[r2SCAN] As substituting for Si at the Σ7 (321)[-111] symmetric tilt grain boundary in diamond-cubic Si, substituting for Si 0.9 Å from the boundary plane, charge 0, one solute atom per 1.66 nm² (remark: not checked against measurements; a carrier is delocalized, so it depends on the cell's size): segregation energy relative to a substitutional site in bulk Si (negative = favorable segregation) = -0.15 eV